the reaction Cu(hfac)(vtms)(g) + 7 (CH3)2NNH2(g) → Cu(s) + vtms(g) + 7 CH3NCH2(g) + 3 HCN(g) + 2 CO(g) + 13/2 H2(g) + 2 N2(g) + 6 HF(g) (hfac: hexafluoroacetylacetonate, vtms: vinyltrimethylsilane, SiC5H12) was studied in rev-vdW-DF2 (remark: this method missed its lab check, putting depositions too far uphill), where its ZPE-uncorrected reaction energy (electronic energies only) equals 6.73 eV, its ΔG_rxn (200 °C, each gas at 1 bar) equals -9.99 eV, its ΔG_rxn (300 °C, each gas at 1 bar) equals -12.90 eV and its ΔG_rxn (400 °C, each gas at 1 bar) equals -15.84 eV. Within HSE06-D3(BJ)//r²SCAN+rVV10 with a ωB97M-V cluster correction, the reaction N-SiH2(SiH3)* + NH3 → N-SiH2(NH2)* + SiH4 (co-reactant's ligand exchange; following N-H* + Si3H8 → N-SiH2(SiH3)* + SiH4; the grafted Si is bonded to one NH of the surface) on β-Si3N4(0001) terminated with 6.0 NH2 and 6.0 NH groups per nm² (1.50 nm² cell) (remark: not checked against measurements) is found to have an E(pre-reaction complex) − E(surface) − E(gas-phase reactant) of -0.36 eV, a reaction energy from separated reactants to separated products of -0.61 eV, an energy of reaction with all products still adsorbed, relative to the isolated reactants of -0.87 eV and a gaseous product desorption energy of 0.25 eV. An H atom (neighbours Ga at 1.72 Å (which has 4 O), Zn at 1.74 Å (3 O); nearest O at 2.48 and 2.61 Å) at an O vacancy holding one H (charge 0; as H on metal; the missing O was bonded to 2 Ga and 1 Zn; nearest metals Ga at 1.7 Å, Zn at 2.0 Å, Ga at 2.3 Å, Zn at 3.0 Å and Zn at 3.4 Å) in amorphous InGaZnO4 of low density (5.24 g/cm³) was studied in LAK on r²SCAN geometries (remark: not checked against measurements; a learned potential made the glass; it may ionize in a larger cell; this form is never the stable one in HSE06), where its isotropic hyperfine coupling a_iso(¹H) equals 9.6 MHz, its smallest-magnitude eigenvalue of the ¹H hyperfine matrix equals 8.5 MHz, its ¹H hyperfine coupling tensor principal component (intermediate in magnitude) equals 8.8 MHz and its largest-magnitude eigenvalue of the ¹H hyperfine matrix equals 11.6 MHz. Within r²SCAN, a Zn atom (bonded to 4 O; 3.82 Å from the defect) at an O vacancy with one H 2.3 Å away (charge -1; as H on metal; the missing O was bonded to 1 In and 3 Zn; the metals nearest to the vacant site are In at 1.9 Å, Zn at 2.0 Å, Zn at 2.2 Å, Zn at 2.2 Å and In at 3.0 Å) in amorphous In-Zn oxide (In:Zn = 1:1) (remark: such values missed their lab check; a learned potential made the glass; it may ionize in a larger cell; metals trap two of the electrons, and in HSE06 such forms are almost never as stable as charge +1) is found to have a nuclear quadrupole coupling constant C_Q of ⁶⁷Zn of -31.0 MHz and a quadrupolar asymmetry of 0.39. A surface Si atom (bonded to 3 Ge, and to O of the adsorbate; 0.6 Å below the adsorbate-free surface's top heavy atom) beside intact adsorbed CO2 on clean, dimerized Si0.5Ge0.5(100) with p(2x2) dimer buckling (coverage 0.82 per nm²) was studied in PBEsol ΔSCF on r²SCAN+rVV10 geometries (remark: one random arrangement of the alloy), where its BE(Si 2p3/2) relative to E_vac of the surface prior to adsorption (single-line experimental calibration) equals 104.71 eV and its ΔBE(Si 2p3/2) vs. the substrate peak equals 0.41 eV. A scandium substitutional on rhodium in RhAl (rhodium aluminide) [Pm-3m] was studied in r²SCAN (remark: not checked against measurements; may not be converged with the cell's size), where its defect formation energy of dissolved Sc, chemical potentials fixed by bulk Sc and bulk Rh equals 2.54 eV. Within r²SCAN, a calcium substitutional on zirconium adjacent to a carbon substitutional on oxygen in m-zirconia (charge -1, at a 3-fold site of O, C1 symmetry, atom: the defect's C, with 1 O and 2 Zr as neighbours) is found to have a largest wavenumber from the one-atom partial Hessian (rest of the lattice frozen) of 800 cm⁻¹, a ν̃_E (intermediate-stiffness axis, all other atoms fixed) of 532 cm⁻¹ and an Einstein wavenumber along the softest principal axis (all other atoms fixed) of 370 cm⁻¹. MoO2Cl2 adsorbed on Mo(321) with a precoverage of 7.2 CO nm⁻² (1.11 nm² cell) was studied in optB88-vdW//rev-vdW-DF2 (remark: the same calculation in rev-vdW-DF2 missed its lab check on clean surfaces; the layer rearranges into a higher form than its reference, and a lower one may exist; it may split as it lands; an adsorbed state may be short-lived), where its ΔΔE_ads vs. clean surface (positive = weaker binding) equals 1.55 eV. AsH2⁻ formation through loss of neutral NiPr2 in DEA to gaseous AsH2(NiPr2) was studied in CCSD(T)//ωB97X-D3(BJ) (remark: not checked against measurements), where its thermochemical threshold at 0 K equals 0.96 eV. Within r²SCAN, an O atom (bonded to 1 In and 2 Ga; 2.83 Å from the defect) at interstitial H (charge -1; as H on metal; nearest metals Ga at 1.7 Å, In at 2.1 Å, Ga at 2.5 Å, Ga at 3.1 Å and Ga at 3.4 Å) in amorphous In-Ga oxide (In:Ga = 1:2) (remark: such values missed their lab check; a learned potential made the glass; usually not the lowest form at this charge) is found to have a ¹⁷O quadrupole coupling constant (C_Q) of 4.04 MHz and a quadrupolar asymmetry of 0.48. Within ωB97M-V/SMD//B3LYP-D4, H3O⁺-assisted cleavage of the Hf–O bond by HF in water for the Hf(OH)3-OHf(OH)3 cluster model of HfO2 (3 further explicit waters, etchant at 1 mol/L, its parts already together, an alternative to the lowest path found, a path on which the metal first binds the new group) (remark: this method missed its lab check; the metal has fewer neighbors than in many solids, so may react far more easily than its film; the metal may hold too few waters; ωB97M-V's barriers on metals are below measured ones; forms with a further bridge, which can be much lower, were left out) is found to have a Gibbs free energy of activation ΔG‡ at 25 °C for the greatest climb from the reactants or any previously reached minimum of 51.6 kJ mol⁻¹. Within GGA-PBEsol, the band of the O-H stretch of hydrogen-bonded OH bonded to Si (one mode per cell) at the reacting site after the step O-Ru(C5H5)* + HCOOH → O-Ru(O2CH)* + CpH (earlier: RuCp2 binds at O-H and loses Cp as CpH) on alpha-cristobalite SiO2 (101) surface carrying 4.9 × 10¹⁴ single silanols/cm² (1.6 nm² cell) (remark: not checked against measurements; the product may have lower forms) is found to have an IR intensity per cell with the field normal to the surface of 220 km/mol. Li and Ta co-doped wurtzite GaN (4.17% and 4.17% of cation sites, respectively) (stress-free, one quasi-random Ga44Li2Ta2N48 cell, lowest unconstrained path found for polarization reversal in 48 formula units) was studied in GGA-PBEsol (remark: not checked against measurements), where its ΔE_sw (switching barrier) equals 99.2 meV per formula unit. Substitutional Fe on the Si site at the 90° Shockley partial dislocation in Si (silicon) [Fd-3m] (Burgers vector 1/6⟨112⟩, line along ⟨110⟩, glide plane (111), core structure: glide set, with the single-period reconstruction, one defect per 15.4 Å of line) was studied in r²SCAN, where its shortest interatomic distance to Fe at the core in charge state 0 equals 2.33 angstrom, its Löwdin charge on Fe at the dislocation core in charge state 0 equals 0.67 e, its Hirshfeld-projected atomic moment of iron at the dislocation core for defect charge 0 equals 2.22 μB, its distance of the lowest-energy site from the dislocation core centre, charge state 0 equals 1.0 angstrom and its excess Voronoi volume, in the undecorated dislocation core, of the lowest-energy site for defect charge 0 equals -1.2 %. An O atom (bonded to 3 Ga at 1.87 to 2.07 Å) in amorphous-phase Ga2O3 (defect-free, quenched sample 7) was studied in LAK on r²SCAN geometries (remark: such values missed their lab check; a learned potential made the glass; the sign means little, as η is near 1), where its ¹⁷O quadrupole coupling constant (C_Q) equals -4.48 MHz. Within r²SCAN, a rhenium substitutional on molybdenum in Mo-Al compound Mo3Al [Pm-3n] (remark: not checked against measurements) is found to have a defect formation energy of dissolved Re, chemical potentials fixed by bulk Re and bulk Mo of 0.03 eV. The ligand transfer F* + SiHCl(CH3)2 → Cl* + SiHF(CH3)2, which hands Cl to the added Zn atom (originally bonded to 5 F) on ZnF2(110) plus one ZnF2 unit (1.65 nm² cell) was studied in ωB97M-V//r²SCAN+rVV10 (remark: not checked against measurements; the product has a lower form), where its reaction energy from the separated reactants to the separated products equals -0.46 eV and its E_des of the gaseous product equals 1.08 eV. Within transition-state theory with Eckart tunneling on r²SCAN-D4//ωB97X-D3(BJ), the gas-phase abstraction Mo((CH3)3CN)2Cl2 + CH3 → Mo((CH3)3CN)2Cl + CH3Cl (remark: not checked against measurements) is found to have a log₁₀[k_∞(100 °C)/(cm³ molec⁻¹ s⁻¹)] of -23.4, a log₁₀[k_∞(200 °C)/(cm³ molec⁻¹ s⁻¹)] of -21.2, a log₁₀[k_∞(300 °C)/(cm³ molec⁻¹ s⁻¹)] of -19.7 and a log₁₀[k_∞(400 °C)/(cm³ molec⁻¹ s⁻¹)] of -18.6. Within r²SCAN+rVV10, one H2 molecule on free-standing graphene with a 16-atom hole (four rings, fused as in pyrene) whose 10 rim atoms are replaced by O (in its physisorption well) is found to have a COM distance from the sheet midplane of 2.21 angstrom, a COM-to-defect-center distance projected onto the sheet plane of 2.75 angstrom, a molecular tilt angle relative to the sheet normal of 28 °, a Bader charge q of the molecule of 0.00 e, a minimum distance between H of the molecule and O of the sheet of 2.74 angstrom and a r(H-H) of the molecule of 0.743 angstrom. Within r²SCAN, diffusion of interstitial gold in tantalum aluminum carbide Ta2AlC [P6_3/mmc] (remark: not checked against measurements) is found to have a barrier to migration parallel to the (001) plane of 0.42 eV, an E_m (3D), upper bound of 11.66 eV and a formation energy of the highest transition state for Au migration, referenced to bulk Au of 1.75 eV. Within r²SCAN+rVV10, Zr(NEtMe)4 adsorbed on bare Al(111) (coverage 0.69 per nm², intact) is found to have a shortest bond length between an Zr atom of the adsorbate and an Al atom of the surface of 3.19 angstrom, a shortest bond length between an N atom of the adsorbate and an Al atom of the surface of 1.99 angstrom, a largest Δd(Zr-N) on adsorption of 0.337 angstrom, a largest Δd(C-N) on adsorption of 0.040 angstrom and a largest Δd(C-H) on adsorption of -0.012 angstrom. Within r²SCAN+rVV10 on rescaled rev-vdW-DF2 geometries, C in place of one Ti atom 3.1 Å below the Si/Ti-terminated TiSi(210) surface (axes b < c < a, C relaxes off the site) (remark: the same calculation in rev-vdW-DF2 missed its lab check on pure metals) is found to have an energy cost of replacing one titanium atom by carbon, relative to gaseous CH4 less 2 H2 and to solid titanium of 5.67 eV and an E_segr from a like site at 5.1 Å depth to this site (negative if exothermic) of -0.38 eV. An O atom (neighbours Zn at 1.94 Å (which has 4 O), Zn at 2.06 Å (4 O), In at 2.15 Å (5 O), In at 2.21 Å (5 O)) in a-InGaZnO (In:Ga:Zn = 4:2:3) (defect-free, quenched sample 5, 1 eV broadening, energy scale calibrated to ZnO's measured peak) was studied in r²SCAN with half a core hole (remark: such values missed their lab check; a learned potential made the glass), where its oxygen K-edge XAS onset (0.25 Mb cross-section threshold) equals 531.29 eV, its center of gravity of the O K-edge absorption from 528 to 548 eV equals 538.73 eV, its 1st peak energy in O K-XANES (of 4 peaks) equals 533.5 eV, its absorption peak position E_peak at the O K edge (peak 2 of 4) equals 535.2 eV, its energy position of peak 3 of 4 in the O K-edge absorption spectrum equals 538.5 eV and its energy of the 4th of 4 peaks in the oxygen K-edge X-ray absorption spectrum equals 546.1 eV. A silver substitutional on silicon in 4H-silicon carbide [P6_3mc] (4H polytype, charge 0, spin 3/2, on the hexagonal site of Si, about C3v symmetry, nucleus: Si with 4 C at 1.88 to 1.89 Å, 6.18 Å from the atom with the most spin, mean of 3 alike) was studied in r²SCAN on HSE06 geometries, where its Voronoi atomic spin population ρ equals 0.005 electrons.